Simulation summary

| formula | case | theory | remark | transition level above valence band of GaAs (+2/0) [eV] |
|---|---|---|---|---|
| an O vacancy with added 2 H near the interface of Al2O3 on Ga-terminated GaAs(001) | 0.1 Å into the amorphous Al2O3 from interface 1, the upper cation-terminated (001) face of GaAs against Al2O3 | HSE06 | one site in one model; includes a wider rearrangement of the stack; this method missed its lab check | 0.93 |